First-principles data

aqueous cleavage of the Ge-O bond of GeH(GeH3)2-OH (a cluster model of germanium) by OH⁻, associative pathway, 3 additional explicit waters, etchant concentration 1 mol/L by ωB97M-V/SMD//B3LYP-D4 (remark: this method missed its lab check) → ΔG‡ component at 25 °C from the electronic energy in vacuum -59.7 kJ/mol, continuum solvation contribution to ΔG‡ at 25 °C 38.5 kJ/mol, contribution of the zero-point energy change to the free energy of activation at 25 °C 1.9 kJ/mol, thermal enthalpy part of the Gibbs energy barrier at 25 °C -1.4 kJ/mol, entropy correction (-TΔS) to the Gibbs activation energy at 25 °C 57.2 kJ/mol
the aqueous oxidation of the Si-C bond of Si(OH)F2-CH2SiH3 (a cluster model of SiC or SiCO) by H2O2 with F⁻, 3 further explicit waters, etchant at 1 mol/L, its parts already together, multistep oxidation by ωB97M-V/SMD//B3LYP-D4 (remark: this method missed its lab check; probably too high, as this functional overestimates saddles with a long O-O bond) → ΔG‡ component at 25 °C from the electronic energy in vacuum 165.7 kJ/mol, continuum solvation contribution to ΔG‡ at 25 °C -36.6 kJ/mol, contribution of the zero-point energy change to the free energy of activation at 25 °C -8.8 kJ/mol, thermal enthalpy part of the Gibbs energy barrier at 25 °C -2.4 kJ/mol, entropy correction (-TΔS) to the Gibbs activation energy at 25 °C 7.1 kJ/mol